Calculated properties

[DFT (r2SCAN)] MoW2S9 [Cmmm]: formation energy from the elements = -0.10 eV/atom
[PET-OMat-S (machine-learned potential)] Sc3AlN4 [R-3m], -0.5% uniaxial strain along [11-20]: energy relative to the unstrained structure = 0.292 meV atom⁻¹, stress along the uniaxial loading direction (positive for tension) = -1.730 GPa
[PBE+D3] orthorhombic Sr2Zn3O5 [No. 71], external pressure of 4 GPa: computed minimum direct band gap = 1.306 eV
[MEAM (force field)] orthorhombic Mn2CoNi [No. 47]: bulk modulus B = 173 GPa
[DFT-PBEsol] hexagonal GaN (gallium mononitride) [No. 194], external pressure of 10 GPa: lattice constant a = 3.282 Å, cell parameter along the c axis = 4.532 Å, crystal density = 6.577 g/cm3, mean NN distance = 1.895 Å, ⟨d⟩ from the Ga site to its 5 NNs = 2.043 Å [observed: GaN (P63mc) at ambient pressure: density 6.1 g/cm³ (298 K)]
[MACE-MPA-0 (machine-learned potential)] tetragonal CeRu2Si2 [No. 139], -3% (100) biaxial strain: energy relative to the unstrained structure = 17.94 meV atom⁻¹, average in-plane stress (tensile positive) = -5.826 GPa
[DFT-PBEsol] tetragonal HfZrNbN3 [No. 107], -1% (110) biaxial strain: average volume per atom = 11.0 Å³ per atom
[MACE-MPA-0+D3(BJ) (machine-learned potential)] monoclinic ZnAl6SiN8 [No. 6]: polycrystalline shear modulus in the Voigt-Reuss-Hill approximation = 108.9 GPa, isotropic Young's modulus in the Voigt–Reuss–Hill (VRH) scheme = 274.0 GPa, Poisson's ratio from the Hill-averaged bulk and shear moduli = 0.258, longitudinal wave speed cL in a polycrystal = 9.566 km/s, polycrystalline transverse sound velocity = 5.464 km/s, Debye temperature derived from elastic moduli = 826.7 K
[MACE-MPA-0 (machine-learned potential)] monoclinic I2O5 (iodic anhydride) [No. 14], under biaxial strain of +3% in the (010) plane, other dimensions fixed: energy relative to the unstrained structure = 4.254 meV atom⁻¹, average in-plane stress (tensile positive) = 1.181 GPa
[DFT-PBE] FeNi2Sn3 [Cmmm]: lowest Γ-point phonon frequency excluding acoustic modes (imaginary reported as negative) = 89.20 cm-1
[SevenNet-l3i5 (machine-learned potential)] rhombohedral ScRuFe2O6 [No. 146]: average volume per atom = 11.3 Å³ per atom
[PBE+D3(BJ)] monoclinic SnZrSe3Te [No. 11]: ⟨d⟩ from the Sn site to its 6 NNs = 2.848 Å
[DFT (r2SCAN)] orthorhombic NiAl2 [No. 71], -1.6% (001) biaxial strain: average volume per atom = 12.9 Å³ per atom
[hybrid DFT (HSE06)] As4S3Se3, atomically thin sheet: electron affinity (EA) = 4.66 eV
[PW91] rhombohedral La2WS6 [No. 148], external pressure of 1.5 GPa (remark: doubtful): DOS within ~0.2 eV of EF = 0.162 states/eV per atom
[DFT-PBE] trigonal MgCd2Co3O6 [No. 156]: average volume per atom = 13.5 Å³ per atom
[LDA (VWN)] ReMoSe4, atomically thin sheet: DOS within ~0.2 eV of EF = 0.475 states/eV per atom
[hybrid DFT (HSE06)] rhombohedral NaYF4 (sodium yttrium tetrafluoride) [No. 166], +0.5% [0001] uniaxial strain: computed band-gap energy = 8.83 eV
[MACE-MPA-0 (machine-learned potential)] hexagonal SrAgAs [No. 194], uniaxial strain ∥ [1-100]: +2.4%, transverse dimensions constant (remark: without LO-TO splitting): maximum zone-center phonon frequency (no LO-TO splitting) = 157 cm-1
[DFT-PBE] hexagonal Ti3Co3GeSi2 [No. 189], +0.8% (0001) biaxial strain: average volume per atom = 13.4 Å³ per atom
[DFT-PBE] trigonal SrAl2Ge2 [No. 164]: DOS within ~0.2 eV of EF = 0.115 states/eV per atom
[DFT (r2SCAN)] orthorhombic MnFePd3Ni3 [No. 47], +1.6% [010] uniaxial strain: average volume per atom = 13.0 Å³ per atom
[DFT-PBE] Sb2Te3 (diantimony tritelluride), atomically thin sheet: average electron effective mass = 0.11 m₀
[DFT (LDA)] TiNbSi2 [Pmmm]: crystal density = 5.607 g/cm3, mean NN distance = 2.568 Å, lattice constant a = 3.518 Å, unit-cell parameter b = 3.741 Å, cell parameter along the c axis = 4.432 Å, ⟨d⟩ from the Nb site to its 12 NNs = 2.766 Å